Computed values

Compound; Space group; Case; measured; Functional; Remark; Result
AlAsPY; Pmm2, no. 25; at 1 GPa; -; PET-OMat-S (machine-learned potential); -; mean atomic volume 26.6 A^3/atom
Pb2P2S7; C2; -0.5% uniaxial strain along [001]; -; HSE06@PBE; -; computed smallest direct gap 2.747 eV
GaIn3SSe3; P3m1, no. 156; -; -; B3LYP; -; computed smallest direct gap 1.588 eV
AgIn; Imma; -; -; LDA; -; computed band gap E_g 0.00 eV
2H-GaCuO2; P63/mmc; at 3 GPa; GaCuO2 (R-3m) at ambient pressure: density 6.034 g/cm³ (X-ray); PBE; -; "a 2.995 Å; unit cell dimension c 11.54 Å; density 6.124 g/cc; nearest-neighbor distance averaged over all atoms 1.900 Å; average Ga-site bond length (6 nearest neighbors) 2.008 Å"
Pt2Mo-type Ni2V; -; -; -; vdW-DF; doubtful: it includes the strain energy of another functional's geometry; formation energy -0.19 eV/atom
C2TaW; P4/mmm, no. 123; -; -; r²SCAN; -; formation energy -0.24 eV/atom
Al6NbTa; C2/m, no. 12; +2.4% uniaxial strain along [001]; -; r²SCAN; -; "longest Ta bond length in the first coordination shell 2.929 Å; strain averaged over the two transverse directions -0.373 %"